Simulation summary

We ran PET-OMat-S (machine-learned potential) on AgMnO2 [#12] ((100) plane strained biaxially by +1%) (remark: not the ground state) and found that its wavenumber of the lowest-lying optical phonon at the Brillouin zone centre (negative if imaginary) is 96.85 cm^-1.
We ran PBEsol on Ti4PtZn [#65] (at the lattice parameters of Hf4PtZn) and found that its wavenumber of the lowest-lying optical phonon at the Brillouin zone centre (negative if imaginary) is -69.18 cm^-1.
We ran r2SCAN on rhombohedral BaTiO3 [R3m] (+3% biaxial strain in the (10-10) plane, other dimensions held) and found that its strain energy E_s is 17.27 meV per atom and its average in-plane normal stress (+ tensile, − compressive) is 6.872 GPa.
Measurements on unstrained ZnS (zincblende, F-43m) find a band gap of 3.54 eV (300 K, direct). When zinc-blende ZnS [F-43m] (-1% uniaxial strain along [001]) is calculated with PBEsol, the computed energy gap is 2.07 eV.
We ran PBEsol on Mg6ZrO8 [Fm-3m] and found that its bulk modulus B_0 is 132 GPa.
We ran r²SCAN+rVV10 on Ge2Bi2Se5 [#160] and found that its theoretical density is 6.641 g/cm³, its mean nearest-neighbour distance is 2.768 Å, its a is 4.017 Å, its c-axis lattice parameter is 51.43 Å and its mean distance between the Se site and its first-shell neighbors is 2.893 Å.
We ran r2SCAN on Ca5SeS3Te [Cm] and found that its computed direct gap E_g,dir is 2.853 eV.
We ran r2SCAN on LuInSb2O8 [#8] and found that its heat of formation is -2.03 eV atom⁻¹.